Simulation summary

When Zr4Mo (P-1) is calculated with r2SCAN meta-GGA, the magnetization M is 0.00 Bohr magnetons per atom.
When In2SnBi2 (C2/m) is calculated with r2SCAN+rVV10, the magnetization M is 0.00 Bohr magnetons per atom.